DFT (PBEsol) run on Zr4ZnN3 in P63/mmc, neutral interstitial Zn (Zn(i)), 48-atom cell finished: mean density of states in a window of roughly ±0.4 eV centred on EF = 0.339 states/eV per atom